formula, symmetry, method, remark, result, observed
P4/mmm MnPd(110) covered by Fm-3m Pb(111), -, r2SCAN+rVV10, -, work of separation W_sep 1.85 J/m²; shortest nearest-neighbor distance across the interface 2.88 Å; Φ(Pb) − Φ(MnPd) -0.587 eV, -
Pm-3m LiTl(111) on R-3m Bi2Te2S(0001), -, r2SCAN+rVV10, this method failed a lab check: work of separation, work of separation W_sep 0.580 J/m², -
P-4m2 CdZnTe2(100) [zincblende (110)] covered by Im-3m Nb(110), -, r2SCAN+rVV10, -, shortest nearest-neighbor distance across the interface 2.67 Å; interfacial dipole energy 0.805 eV, -
Nb(110) on top of HfO2(110) (polar orthorhombic hafnia type), -, r2SCAN+rVV10, -, equilibrium interface separation deq 1.51 Å, -
"β-(Al0.375Ga0.625)2O3/β-Al0.25In0.25Ga1.5O3 heterojunction, (−201) orientation, at the in-plane lattice constant of β-Ga2O3", -, a dielectric-dependent hybrid + spin-orbit coupling, this method failed a lab check: barrier for holes, band offset VBM(β-(Al0.375Ga0.625)2O3) − VBM(β-Al0.25In0.25Ga1.5O3) -0.223 eV, -
"β-(Al0.75Ga0.25)2O3/β-(Al0.75In0.25)2O3 heterojunction, (001) orientation, at the in-plane lattice constant of β-Al0.75Ga1.25O3", -, a dielectric-dependent hybrid + spin-orbit coupling, -, band offset CBM(β-(Al0.75In0.25)2O3) − CBM(β-(Al0.75Ga0.25)2O3) -0.554 eV; calculated Eg(β-(Al0.75Ga0.25)2O3) 6.83 eV; calculated Eg(β-(Al0.75In0.25)2O3) 6.15 eV, -
TiW on a-HfO2, -, DFT (r2SCAN), a learned potential made the glass; this method failed a lab check: effective work function on HfO₂, gate electrode EWF 3.65 eV, -
P6/mmm LaZn5(10-10) on R-3m NaErS2(10-14), -, r2SCAN+rVV10, -, shortest nearest-neighbor distance across the interface 2.33 Å; interfacial dipole energy 0.730 eV, -
BL TaNi2Te3, -, r2SCAN+rVV10, this method failed a lab check: work of separation, ideal work of separation 0.351 J/m², -
Fm-3m Ir(111) on R3m MoS2(0001), -, r2SCAN+rVV10, this method failed a lab check: work of separation, work of separation W_sep 1.36 J/m², -
P2_12_12_1 BaGeO3(001) deposited on Pbam PbZrO3(011), -, r2SCAN+rVV10 with HSE06 band edges, -, band offset VBM(BaGeO3) − VBM(PbZrO3) -1.17 eV; band offset CBM(BaGeO3) − CBM(PbZrO3) 0.802 eV, -
P4_2/nmc ZrO2(001) deposited on Pa-3 RuS2(100), -, r2SCAN+rVV10 with HSE06 band edges, -, band offset VBM(ZrO2) − VBM(RuS2) -2.26 eV; band offset CBM(ZrO2) − CBM(RuS2) 1.68 eV, -
R-3c Al2O3(0001) on P21 Te2O5(10-1), -, r2SCAN+rVV10 with HSE06 band edges, -, band offset VBM(Al2O3) − VBM(Te2O5) 0.253 eV; band offset CBM(Al2O3) − CBM(Te2O5) 5.11 eV, -
CdBr2 on GaSe, -, HSE06 with r2SCAN's spin-orbit shift, -, calculated Eg(GaSe) 2.98 eV; calculated Eg(CdBr2) 4.38 eV, -
P-1 CaGe2O5(10-1) covered by Fm-3m Cu(100), -, r2SCAN+rVV10, this method failed a lab check: work of separation, work of separation W_sep 1.66 J/m², -
NbTi on a-HfO2, -, DFT (r2SCAN), a learned potential made the glass; this method failed a lab check: effective work function on HfO₂, gate electrode EWF 3.64 eV, -
P4/nmm PrOBr(001) covered by Fm-3m Ag(100), -, r2SCAN+rVV10, this method failed a lab check: work of separation, work of separation W_sep 0.378 J/m², -
P-6m2 WN(0001)/P6_3/mmc MoS2(0001) contact, -, r2SCAN+rVV10 with HSE06 band edges, this method failed a lab check: a barrier's change between two metals on one substrate, ΦBn 0.563 eV; ΦBp 0.883 eV, -
I4_1/amd Mg2NF(001) covered by Fm-3m TiN(100), -, r2SCAN+rVV10, this method failed a lab check: work of separation, work of separation W_sep 2.12 J/m², -
R-3m TlBiS2(10-14) on C2/m Ga2O3(100), -, r2SCAN+rVV10, -, work of separation W_sep 0.562 J/m²; shortest nearest-neighbor distance across the interface 2.55 Å; interfacial dipole energy -0.759 eV, -
Fm-3m TaN(100) covered by Pm-3m LuMg(110), -, r2SCAN+rVV10, -, work of separation W_sep 2.83 J/m²; shortest nearest-neighbor distance across the interface 2.23 Å; Φ(LuMg) − Φ(TaN) 0.913 eV, -
Zr2S, #194, DFT (r2SCAN), -, G-modulus 67 GPa; Young's modulus 172 GPa, -
P21/c MoO2(010) on R-3m LiRhO2(10-14), -, r2SCAN+rVV10, this method failed a lab check: work of separation, work of separation W_sep 1.42 J/m², -
I-4 Cu2ZnGeTe4(001) on I4/mmm Ba4As2O(001), -, r2SCAN+rVV10, -, work of separation W_sep 1.02 J/m²; shortest nearest-neighbor distance across the interface 2.35 Å; interfacial dipole energy 1.61 eV, -
MgCl2/MoSeTe van der Waals heterostructure, -, r2SCAN+rVV10 with HSE06 band edges, -, band offset CBM(MgCl2) − CBM(MoSeTe) 1.57 eV, -
Bi3Au on amorphous HfO2, -, DFT (r2SCAN), a learned potential made the glass, Φm of the separated electrode 4.05 eV; unrelaxed Wad 0.221 J/m², -
Ni(111) on top of Al2O3(11−20) (corundum type), -, r2SCAN+rVV10, this method failed a lab check: a work of adhesion's change between two substrates, work of separation W_sep 1.53 J/m²; work of adhesion (capped at twice the metal surface energy) 1.53 J/m²; contact angle 112 degrees, "Ni on Al2O3: work of adhesion 0.518 J/m² (polycrystal, solid metal, sintered at 1400 C in Ar)"
"Cc Cu2SiS3(010) covered by Fm-3m PtIn2(110), lattice match 2", -, r2SCAN+rVV10, this method failed a lab check: work of separation, work of separation W_sep 0.949 J/m², -
Si0.25Ge0.75/Ge on Si(110), -, HSE06 + spin-orbit coupling, -, band offset VBM(Si0.25Ge0.75) − VBM(Ge) -0.281 eV; calculated Eg(Si0.25Ge0.75) 0.428 eV, -
P6_3mc InN(0001)A covered by F-43m NiMnSb(111), -, r2SCAN+rVV10, this method failed a lab check: work of separation, work of separation W_sep 2.88 J/m², -
"Pm-3m YAg(111) on P63/mmc InSe(0001), fit 2", -, r2SCAN+rVV10, this method failed a lab check: work of separation, work of separation W_sep 2.16 J/m², -
"Fm-3m Na2S(110) covered by Fd-3m LuIr2(110), lattice match 2", -, r2SCAN+rVV10, -, shortest nearest-neighbor distance across the interface 2.35 Å; interfacial dipole energy 1.99 eV, -